First-principles data

Crystal, System, Method, Remark, Result
amorphous phase of In-Ga-Zn-O with 5:1:6 cation stoichiometry, "In atom (neighbours O at 2.04, 2.04, 2.06 and 2.06 Å; nearest metal Ga at 3.16 Å; 2.24 Å from the defect) at an O vacancy (charge +2; the missing O was bonded to 2 In and 2 Zn; nearest metals Zn at 2.2 Å, In at 2.2 Å, Zn at 2.6 Å, In at 2.6 Å and Ga at 3.3 Å)", r2SCAN meta-GGA, "such values missed their lab check, which had only other elements; a learned potential made the glass", ¹¹⁵In quadrupole coupling C_Q (eQV_zz/h) -73 MHz; electric-field-gradient (EFG) asymmetry η 0.26
am-In2O3, "In atom (neighbours O at 2.13, 2.18, 2.20, 2.25 and 2.29 Å; H at 1.89 Å; nearest metal In at 3.21 Å; 1.89 Å from the defect) at an O vacancy holding one H (charge +1; as H on metal; the missing O was bonded to 4 In; nearest metals In at 2.3 Å, In at 2.4 Å, In at 2.5 Å, In at 2.6 Å and In at 3.5 Å)", LAK on r2SCAN geometries, "such values missed their lab check, which had only other elements; a learned potential made the glass", ¹¹⁵In quadrupole coupling C_Q (eQV_zz/h) 163 MHz; electric-field-gradient (EFG) asymmetry η 0.09
amorphous InGaO_x (In/Ga = 1/2), "In atom (bonded to 5 O; to 6 O without the defect; 2.44 Å from the defect) at an O vacancy (charge 0; the missing O was bonded to 3 In and 1 Ga; nearest metals In at 1.7 Å, Ga at 2.1 Å, In at 2.3 Å, In at 2.4 Å and Ga at 3.0 Å)", HSE06 on r2SCAN geometries, "such values missed their lab check, which had only other elements; a learned potential made the glass", ¹¹⁵In quadrupole coupling C_Q (eQV_zz/h) -259 MHz
amorphous phase of In-Ga-Zn-O with 1:3:6 cation stoichiometry, "In atom (bonded to 5 O; 3.96 Å from the defect) at an O vacancy with one H 2.9 Å away (charge -1; as H on metal; the missing O was bonded to 1 Ga and 2 Zn; the metals nearest to the vacant site are Ga at 1.5 Å, Zn at 1.7 Å, Zn at 1.8 Å, Zn at 2.7 Å and Ga at 3.3 Å)", r2SCAN meta-GGA, "such values missed their lab check, which had only other elements; a learned potential made the glass; metals trap two of the electrons, and in HSE06 such forms are almost never as stable as charge +1", ¹¹⁵In quadrupole coupling C_Q (eQV_zz/h) 194 MHz; electric-field-gradient (EFG) asymmetry η 0.73
amorphous InZnO_x (In/Zn = 1/3), "In atom (bonded to 6 O at 2.05 to 2.47 Å), defect-free, quenched sample 5", LAK on r2SCAN geometries, "such values missed their lab check, which had only other elements; a learned potential made the glass", ¹¹⁵In quadrupole coupling C_Q (eQV_zz/h) -347 MHz
amorphous InGaO_x (In/Ga = 2/1), "In atom (bonded to 6 O at 2.09 to 2.58 Å), defect-free, quenched sample 6", r2SCAN with semicore states, "such values missed their lab check, which had only other elements; a learned potential made the glass", ¹¹⁵In quadrupole coupling C_Q (eQV_zz/h) 256 MHz
amorphous InGaO_x (In/Ga = 1/5), "In atom (neighbours O at 2.03, 2.07, 2.08, 2.14 and 2.32 Å; nearest metal Ga at 2.99 Å; 2.76 Å from the defect) at interstitial H (charge +1; as a hydroxyl; nearest metals Ga at 2.5 Å, Ga at 2.6 Å, In at 2.8 Å, Ga at 2.8 Å and In at 2.9 Å)", HSE06 on r2SCAN geometries, "such values missed their lab check, which had only other elements; a learned potential made the glass; the sign means little, as η is near 1", ¹¹⁵In quadrupole coupling C_Q (eQV_zz/h) 279 MHz; electric-field-gradient (EFG) asymmetry η 0.90
amorphous phase of In-Ga-Zn-O with 1:4:1 cation stoichiometry, "In atom (bonded to 6 O; 3.59 Å from the defect) at interstitial H (charge -1; as a hydroxyl; nearest metals Ga at 2.5 Å, In at 2.7 Å, In at 2.8 Å, In at 3.2 Å and Ga at 3.2 Å)", LAK on r2SCAN geometries, "such values missed their lab check, which had only other elements; a learned potential made the glass; metals trap two of the electrons, and in HSE06 such forms are almost never as stable as charge +1", ¹¹⁵In quadrupole coupling C_Q (eQV_zz/h) -181 MHz
amorphous phase of In-Ga-Zn-O with 5:1:3 cation stoichiometry, "In atom (bonded to 5 O and 1 H; to 5 O without the defect; 2.07 Å from the defect) at an O vacancy holding one H (charge -1; as H on metal; the missing O was bonded to 3 In and 1 Zn; nearest metals In at 1.6 Å, In at 2.0 Å, Zn at 2.1 Å, In at 2.7 Å and In at 3.4 Å)", HSE06 on r2SCAN geometries, "such values missed their lab check, which had only other elements; a learned potential made the glass; it may ionize in a larger cell; metals trap two of the electrons, and in HSE06 such forms are almost never as stable as charge +1", ¹¹⁵In quadrupole coupling C_Q (eQV_zz/h) -139 MHz
amorphous InZnO_x (In/Zn = 1/2), "In atom (with a share of the trapped electrons; neighbours O at 2.14, 2.16, 2.27 and 2.35 Å; nearest metal Zn at 2.67 Å; 1.74 Å from the defect) at an O vacancy (charge 0; the missing O was bonded to 2 In and 1 Zn; nearest metals Zn at 1.6 Å, In at 1.7 Å, In at 1.8 Å, In at 3.3 Å and Zn at 3.6 Å)", r2SCAN meta-GGA, "such values missed their lab check, which had only other elements; a learned potential made the glass", ¹¹⁵In quadrupole coupling C_Q (eQV_zz/h) -189 MHz; electric-field-gradient (EFG) asymmetry η 0.28
amorphous InZnO_x (In/Zn = 5/1), "In atom (bonded to 4 O and 1 H; to 5 O without the defect; 1.99 Å from the defect) at an O vacancy with one H 3.7 Å away (charge -1; as H on metal; the missing O was bonded to 3 In; the metals nearest to the vacant site are In at 1.9 Å, In at 2.0 Å, In at 2.4 Å, In at 2.7 Å and Zn at 4.0 Å)", HSE06 on r2SCAN geometries, "such values missed their lab check, which had only other elements; a learned potential made the glass; the structure isn't a minimum in HSE06; it may ionize in a larger cell; metals trap two of the electrons, and in HSE06 such forms are almost never as stable as charge +1", ¹¹⁵In quadrupole coupling C_Q (eQV_zz/h) 200 MHz
amorphous phase of In-Ga-Zn-O with 1:3:2 cation stoichiometry, "In atom (bonded to 6 O at 2.07 to 2.34 Å), defect-free, quenched sample 6", r2SCAN with semicore states, "such values missed their lab check, which had only other elements; a learned potential made the glass", ¹¹⁵In quadrupole coupling C_Q (eQV_zz/h) 187 MHz
amorphous InZnO_x (In/Zn = 1/5), "In atom (bonded to 5 O; 3.07 Å from the defect) at interstitial H (charge -1; as H on metal; nearest metals Zn at 1.6 Å, Zn at 1.7 Å, Zn at 2.4 Å, Zn at 2.5 Å and In at 3.1 Å)", LAK on r2SCAN geometries, "such values missed their lab check, which had only other elements; a learned potential made the glass; usually not the lowest form at this charge; the sign means little, as η is near 1", ¹¹⁵In quadrupole coupling C_Q (eQV_zz/h) -108 MHz
amorphous In-Ga-Zn oxide (In:Ga:Zn = 1:1:2), "In atom (bonded to 5 O; 3.66 Å from the defect) at an O vacancy (charge +2; the missing O was bonded to 4 Zn; nearest metals Zn at 1.9 Å, Zn at 2.2 Å, Zn at 2.4 Å, Zn at 2.7 Å and Zn at 2.9 Å)", LAK on r2SCAN geometries, "such values missed their lab check, which had only other elements; a learned potential made the glass", ¹¹⁵In quadrupole coupling C_Q (eQV_zz/h) 207 MHz
amorphous phase of In-Ga-Zn-O with 3:1:2 cation stoichiometry, "In atom (bonded to 5 O and 1 H; to 6 O without the defect; 2.18 Å from the defect) at interstitial H (charge -1; as H on metal; nearest metals Zn at 1.7 Å, In at 1.9 Å, In at 2.2 Å, In at 2.8 Å and In at 3.2 Å)", LAK on r2SCAN geometries, "such values missed their lab check, which had only other elements; a learned potential made the glass; usually not the lowest form at this charge", ¹¹⁵In quadrupole coupling C_Q (eQV_zz/h) 293 MHz
amorphous InZnO_x (In/Zn = 1/1), "In atom (bonded to 5 O; to 6 O without the defect; 3.18 Å from the defect) at an O vacancy holding two H (charge +2; as one H on metal and a hydroxyl; the missing O was bonded to 3 In and 1 Zn; nearest metals Zn at 1.8 Å, In at 2.2 Å, In at 2.3 Å, In at 2.8 Å and In at 3.0 Å)", r2SCAN meta-GGA, "such values missed their lab check, which had only other elements; a learned potential made the glass", ¹¹⁵In quadrupole coupling C_Q (eQV_zz/h) 173 MHz; electric-field-gradient (EFG) asymmetry η 0.83
amorphous In-Ga oxide (In:Ga = 3:1), "In atom (neighbours O at 2.04, 2.07, 2.09, 2.26 and 2.29 Å; nearest metal Ga at 3.09 Å; 2.31 Å from the defect) at an O vacancy (charge +2; the missing O was bonded to 2 In and 2 Ga; nearest metals Ga at 2.3 Å, In at 2.3 Å, Ga at 2.4 Å, In at 2.6 Å and Ga at 3.4 Å)", LAK on r2SCAN geometries, "such values missed their lab check, which had only other elements; a learned potential made the glass; includes a lasting rearrangement of the glass", ¹¹⁵In quadrupole coupling C_Q (eQV_zz/h) -287 MHz; electric-field-gradient (EFG) asymmetry η 0.53
amorphous phase of In-Ga-Zn-O with 2:1:3 cation stoichiometry, "In atom (bonded to 5 O; to 6 O without the defect; 2.42 Å from the defect) at an O vacancy (charge 0; the missing O was bonded to 3 In and 1 Zn; nearest metals In at 1.9 Å, Zn at 2.3 Å, In at 2.4 Å, In at 2.5 Å and Zn at 2.8 Å)", LAK on r2SCAN geometries, "such values missed their lab check, which had only other elements; a learned potential made the glass; it may ionize in a larger cell", ¹¹⁵In quadrupole coupling C_Q (eQV_zz/h) 171 MHz
amorphous phase of In-Ga-Zn-O with 3:1:1 cation stoichiometry, "In atom (bonded to 5 O at 2.05 to 2.24 Å), defect-free, quenched sample 8", r2SCAN with semicore states, "such values missed their lab check, which had only other elements; a learned potential made the glass", ¹¹⁵In quadrupole coupling C_Q (eQV_zz/h) -269 MHz
amorphous phase of In-Ga-Zn-O with 2:3:1 cation stoichiometry, "In atom (bonded to 6 O; 3.83 Å from the defect) at interstitial H (charge -1; as a hydroxyl; nearest metals Ga at 2.3 Å, Ga at 2.3 Å, Ga at 2.7 Å, In at 2.8 Å and In at 2.9 Å)", r2SCAN meta-GGA, "such values missed their lab check, which had only other elements; a learned potential made the glass; metals trap two of the electrons, and in HSE06 such forms are almost never as stable as charge +1", ¹¹⁵In quadrupole coupling C_Q (eQV_zz/h) -242 MHz; electric-field-gradient (EFG) asymmetry η 0.84
amorphous phase of In-Ga-Zn-O with 2:1:1 cation stoichiometry, "In atom (bonded to 5 O; 3.78 Å from the defect) at an O vacancy with one H 3.1 Å away (charge -1; as H on metal; the missing O was bonded to 1 Ga and 2 Zn; the metals nearest to the vacant site are Zn at 1.6 Å, Ga at 1.6 Å, Zn at 2.2 Å, Zn at 2.6 Å and In at 3.3 Å)", r2SCAN meta-GGA, "such values missed their lab check, which had only other elements; a learned potential made the glass; the structure isn't a minimum in HSE06; it may ionize in a larger cell; metals trap two of the electrons, and in HSE06 such forms are almost never as stable as charge +1", ¹¹⁵In quadrupole coupling C_Q (eQV_zz/h) 236 MHz; electric-field-gradient (EFG) asymmetry η 0.67
amorphous phase of In-Ga-Zn-O with 1:2:1 cation stoichiometry, "In atom (bonded to 5 O; 3.98 Å from the defect) at an O vacancy with one H 3.9 Å away (charge -1; as H on metal; the missing O was bonded to 2 Ga and 1 Zn; the metals nearest to the vacant site are Ga at 1.3 Å, Ga at 2.1 Å, In at 2.1 Å, Ga at 3.3 Å and Ga at 3.4 Å)", HSE06 on r2SCAN geometries, "such values missed their lab check, which had only other elements; a learned potential made the glass; metals trap two of the electrons, and in HSE06 such forms are almost never as stable as charge +1; the sign means little, as η is near 1", ¹¹⁵In quadrupole coupling C_Q (eQV_zz/h) -80 MHz
amorphous In-Ga-Zn oxide (In:Ga:Zn = 3:2:1), "In atom (bonded to 5 O at 2.02 to 2.44 Å), defect-free, quenched sample 4", LAK on r2SCAN geometries, "such values missed their lab check, which had only other elements; a learned potential made the glass", ¹¹⁵In quadrupole coupling C_Q (eQV_zz/h) -132 MHz
amorphous InZnO_x (In/Zn = 2/1), "In atom (bonded to 5 O; 3.51 Å from the defect) at interstitial H (charge -1; as a hydroxyl; nearest metals Zn at 2.1 Å, Zn at 2.4 Å, In at 2.7 Å, In at 2.8 Å and In at 2.9 Å)", LAK on r2SCAN geometries, "such values missed their lab check, which had only other elements; a learned potential made the glass; it may ionize in a larger cell; metals trap two of the electrons, and in HSE06 such forms are almost never as stable as charge +1", ¹¹⁵In quadrupole coupling C_Q (eQV_zz/h) 208 MHz